First-principles data

Crystal; System; Method; A_iso(¹³C) [MHz]; Dipolar part of the ¹³C hyperfine interaction, (A∥ − A_iso)/2 [MHz]; ∫(ρ↑ − ρ↓) dV over the atom's Voronoi cell [electrons]
4H-silicon carbide; Mg_{Si}-Cl_{C} associate, 4H polytype, charge 0, spin 1/2, on the hexagonal site of C and the quasi-cubic site of Si, about C1 symmetry, nucleus: C with 4 Si at 1.83 to 1.90 Å, 1.83 Å from the atom with the most spin, the lower in isotropic coupling's size of 2 such; DD-PBE0 on HSE06 geometries; 24.2; 2.09; 0.029